Computed values

According to r2SCAN meta-GGA, LuSeH (P-6m2) has a bulk elastic modulus of 91 GPa.
According to DFT (PBEsol), ZnInAsSe (R3m) has a bulk elastic modulus of 58 GPa.
According to DFT (PBEsol), Hf2TiSiGe (Pmc21) has a bulk elastic modulus of 149 GPa.
According to DFT (PBEsol), Ga3Cd2ZnV (C2/m, No. 12) has a bulk elastic modulus of 94 GPa.
At the HSE06 hybrid DFT level, PdK2Te2 (Cmc2_1, No. 36) shows a bulk elastic modulus of 23 GPa.
According to MACE-MPA-0 (machine-learned potential), SnZrGe2Si4O16 (Cm, No. 8) has a bulk elastic modulus of 229 GPa.
According to DFT (PBEsol), Ba3STeSe (P2/m) has a bulk elastic modulus of 39 GPa.
According to SevenNet-l3i5 (machine-learned potential), Sr2CuO2ClI (I4mm) has a bulk elastic modulus of 23 GPa.